Simulation summary

| Formula | Case | Theory | Remark | Result |
|---|---|---|---|---|
| gallium zinc oxide (amorphous, 1 Ga per 1 Zn) | O atom (bonded to 2 Ga and 1 Zn; to 3 Ga without the defect; 1.63 Å from the defect) at an O vacancy (charge +2; the missing O was bonded to 2 Ga and 1 Zn; nearest metals Ga at 2.0 Å, Ga at 2.1 Å, Zn at 2.1 Å, Ga at 2.2 Å and Ga at 3.2 Å) | r2SCAN | not checked against measurements; a learned potential made the glass; includes a lasting rearrangement of the glass; without the cell's charged background, about 0.2 eV higher per unit of positive charge; with the core hole its sign may differ | O 1s binding energy shift in the initial-state approximation, relative to the O mean in the pristine film -0.25 eV; O 1s BE shift (initial state only, same atom, defective minus pristine) -0.63 eV |
| indium zinc oxide (amorphous, 1 In per 1 Zn) | O atom (neighbours Zn at 1.95 Å (which has 4 O), Zn at 1.97 Å (4 O), In at 2.09 Å (6 O), In at 2.47 Å (5 O); 2.95 Å from the defect) at an O vacancy holding one H (charge +1; as H on metal; the missing O was bonded to 1 In and 2 Zn; nearest metals Zn at 1.7 Å, Zn at 1.9 Å, In at 2.2 Å, Zn at 3.3 Å and Zn at 3.5 Å) | r2SCAN | not checked against measurements; a learned potential made the glass; without the cell's charged background, about 0.2 eV higher per unit of positive charge; with the core hole its sign may differ | O 1s binding energy shift in the initial-state approximation, relative to the O mean in the pristine film 0.15 eV; O 1s BE shift (initial state only, same atom, defective minus pristine) 0.54 eV |
| amorphous In-Ga oxide (In:Ga = 1:2) | O atom (neighbours Ga at 1.88 Å (which has 4 O), Ga at 1.94 Å (4 O), In at 2.23 Å (6 O), In at 2.31 Å (6 O)), defect-free, quenched sample 3 | r2SCAN | not checked against measurements; a learned potential made the glass | O 1s binding energy shift in the initial-state approximation, relative to the O mean in the pristine film 0.70 eV |
| indium gallium oxide (amorphous, 1 In per 1 Ga) | O atom (bonded to 1 In and 2 Ga; 3.46 Å from the defect) at an O vacancy with one H 2.5 Å away (charge -1; as H on metal; the missing O was bonded to 3 In; the metals nearest to the vacant site are In at 1.6 Å, In at 1.9 Å, In at 2.2 Å, Ga at 3.2 Å and In at 3.5 Å) | r2SCAN | not checked against measurements; a learned potential made the glass; metals trap two of the electrons, and in HSE06 such forms are almost never as stable as charge +1; without the cell's charged background, about 0.2 eV higher per unit of positive charge; with the core hole its sign may differ | O 1s binding energy shift in the initial-state approximation, relative to the O mean in the pristine film 0.44 eV; O 1s BE shift (initial state only, same atom, defective minus pristine) -0.01 eV |